Simulation summary

[HSE06 on r²SCAN geometries] extra Cd atom in organosilicate glass (SiCOH) with CH2 as a quarter of its bridges, charge +1, Fermi level at mid-gap, mean over cells' lowest sites (remark: not checked against measurements; the glass is a bond-switching model): incorporation energy relative to an isolated Cd atom = 1.41 eV
[PBEsol on r²SCAN geometries] nickel monoaluminide (#221), Sn incorporated on the Ni sublattice (remark: not checked against measurements): Sn impurity formation energy, referenced to bulk Sn and bulk Ni = 3.49 eV
[PBEsol on rescaled r²SCAN geometries] wolfram (#229), one nitrogen atom captured by a single vacancy, N next to 5 W, including the vacancy's formation, N taken from N2 gas (remark: not checked against measurements): solution energy E_sol excluding zero-point energy = 2.00 eV, energy of dissolution (r2SCAN ZPVE included) = 2.02 eV
[PBE0-D3(BJ) on r²SCAN+rVV10 geometries] densified amorphous SiO2 network, one CO molecule, at one cell's lowest site, centred 2.78 Å from the nearest atom of the undisturbed glass, closest contact C to O 2.68 Å (remark: not checked against measurements; the glass is a bond-switching model): incorporation energy relative to the isolated gas species (negative if bound) = 0.06 eV
[RPBE on r²SCAN geometries] amorphous W50Si20N30 with one added W atom, relaxed from the largest voids, mean over sites (remark: not checked against measurements; a learned potential made the glass; the glass settled further at some sites): E_sol vs. bulk W = 0.61 eV
[PBEsol on rescaled r²SCAN geometries] titanium disilicide (#70), interstitial F, most stable site, F taken from F2 gas (remark: not checked against measurements): solution energy E_sol excluding zero-point energy = 0.10 eV, energy of dissolution (r2SCAN ZPVE included) = 0.12 eV
[r²SCAN] tungsten hemicarbide (#162), Co incorporated on the W sublattice (remark: not checked against measurements): Co impurity formation energy, referenced to bulk Co and bulk W = 0.75 eV
[PBEsol on r²SCAN geometries] amorphous WN with one added Au atom, relaxed from the largest voids, mean over sites (remark: not checked against measurements; a learned potential made the glass; the glass settled further at some sites): E_sol vs. bulk Au = 0.88 eV